First-principles data

compound  symmetry  case  theory  remark  WF [eV]
SSiY2  I41/amd, No. 141  (100) face, 11.2 Å film  r2SCAN+SOC  -  3.75
TiNbWAl  P4mm  (110) surface, 4.6 Å film  rev-vdW-DF2  -  4.84
AlCu6  R-3m, No. 166  (11-20) face, 6.5 Å film  r2SCAN+D3(BJ)-ATM  -  4.36
AgAl  P4/nmm, No. 129  (100) face, 5.7 Å film  TASK  -  3.77
BiGaPt2Zr2  I-42d, No. 122  (110) face, 4.5 Å film  HSE06  -  3.84
Au3In  Pmmn, No. 59  (001) face, 10.3 Å film  PBEsol  doubtful  4.80
AuCu2Y4Zn  R-3m, No. 166  (10-10) face, 4.3 Å film  r²SCAN  -  3.07
SSc3Se2  Immm, No. 71  (001) face, 17.1 Å film  r2SCAN+SOC  -  3.08